Calculated properties

crystal & system & method & remark & result \\
\hline
solid Mn(C10H27Si3)(C9H21Si2) (C10H27Si3 has SMILES C[Si](C)(C)[C-]([Si](C)(C)C)[Si](C)(C)C, C9H21Si2 has SMILES C[Si](C)(C)C=C[CH-][Si](C)(C)C) & molecular solid, space group: P-1, formula units per primitive cell: 2 & rev-vdW-DF2 & this method missed its lab check on differences between like compounds; melting and decomposition are ignored; this method overstates metal-organics' vapor pressures, on average over tenfold; this functional's sublimation energies depend on the pseudopotentials & decadic logarithm of the saturation pressure p_sat in Pa at 25 °C -5.8; decadic logarithm of the saturation pressure p_sat in Pa at 125 °C 0.2; decadic logarithm of the saturation pressure p_sat in Pa at 175 °C 2.2; decadic logarithm of the saturation pressure p_sat in Pa at 225 °C 3.7; temperature giving 1 Torr saturation vapor pressure over the solid 447 K \\
gas-phase conversion of SiClI2CH3 to SiClI3 via protonolysis by HI with release of CH4 & - & PBE0-D3(BJ)//ωB97X-D3(BJ) & - & enthalpy of reaction at 298 K -58.2 kJ/mol \\
O-modified TiN(100) (N → 2 O, 5.6 per nm²), initially bare & recoil ejection of TiO from the surface, collective outward surface-normal recoil of 13.95 eV on TiO with its co-shared ligands, 3 Ti-N, 2 Ti-O and 1 O-Ti substrate bonds, Ti 1.77 Å below the highest atom, 0.71 nm² cell, 0 K, one trajectory & r2SCAN molecular dynamics & - & increase in potential energy at t = 75.96 fs 7.35 eV; increase in potential energy at t = 91.12 fs 7.88 eV; increase in potential energy at t = 107.36 fs 7.85 eV; increase in potential energy at t = 123.4 fs 8.15 eV; increase in potential energy at t = 142.74 fs 9.23 eV; increase in potential energy at t = 161.24 fs 9.10 eV \\
gallium zinc oxide (amorphous, 2 Ga per 1 Zn) & O atom (bonded to 2 Ga and 1 Zn; 2.20 Å from the defect) at an O vacancy holding one H (charge +1; as H on metal; the missing O was bonded to 2 Ga and 1 Zn; nearest metals Ga at 1.9 Å, Zn at 2.0 Å, Ga at 2.5 Å, Ga at 2.5 Å and Zn at 3.5 Å) & HSE06 on r2SCAN geometries & such values missed their lab check; a learned potential made the glass; includes a lasting rearrangement of the glass & C_Q(¹⁷O) 4.98 MHz \\